## pyrophanite (TiMnO₃)
r2SCAN results
ρ_calc: 4.66 g/cm3
energy above the convex hull of competing phases: -34 meV/atom
cohesive energy (E_coh): 6.11 eV atom⁻¹
experiment: density = 4.54 g/cm³ (pyrophanite, specific gravity of mineral)

## Mo₃V₃Si₂ (R32, no. 155), (022̄1) surface
r2SCAN results
surface energy σ: 3.1 J m-2